{"compound": "Co₂Fe₇", "space_group": "P3̄m1", "method": "r²SCAN", "bulk elastic modulus [GPa]": 195}
{"compound": "Al₂MgGeP₄", "space_group": "Pc", "method": "r²SCAN", "bulk elastic modulus [GPa]": 80}
{"compound": "Nb₂Cu₃O₈", "space_group": "P1̄", "method": "r²SCAN", "bulk elastic modulus [GPa]": 118}
{"compound": "Al₂CuPN₄", "space_group": "Pmc2₁", "method": "r²SCAN", "bulk elastic modulus [GPa]": 216}
{"compound": "Nb₂Sn₂O₇", "space_group": "C2/c", "method": "r2SCAN+rVV10", "bulk elastic modulus [GPa]": 95}
{"compound": "CdAu₂", "space_group": "Cmcm", "method": "r²SCAN", "bulk elastic modulus [GPa]": 119}
{"compound": "Bi16O25", "space_group": "P1", "method": "r²SCAN", "bulk elastic modulus [GPa]": 45}
{"compound": "Nb₂Hf₃Si₃", "space_group": "P6₃/mcm", "method": "r²SCAN", "bulk elastic modulus [GPa]": 165}
{"compound": "SmCo2P2", "space_group": "I4/mmm", "method": "r²SCAN", "bulk elastic modulus [GPa]": 143}
{"compound": "Co₄Ta₃Si₄", "space_group": "Immm", "method": "r²SCAN", "bulk elastic modulus [GPa]": 244}
{"compound": "Sn₂Hf₅B₈", "space_group": "P6̄m2", "method": "r²SCAN", "bulk elastic modulus [GPa]": 182}
{"compound": "ZnRb₂SiTe₄", "space_group": "I4̄2m", "method": "r²SCAN", "bulk elastic modulus [GPa]": 20}
{"compound": "In₃₂GeBi₃₀Te", "space_group": "P4̄3m", "method": "r2SCAN+rVV10", "bulk elastic modulus [GPa]": 39}
{"compound": "InCuIr₂Hf₃Sb₂", "space_group": "Imm2", "method": "PBEsol", "bulk elastic modulus [GPa]": 145}
{"compound": "dibarium ferrite", "space_group": "P2₁", "method": "r2SCAN+U", "bulk elastic modulus [GPa]": 85}
{"compound": "CuNa₂SbTe₃", "space_group": "P2₁3", "method": "r2SCAN+rVV10", "bulk elastic modulus [GPa]": 25}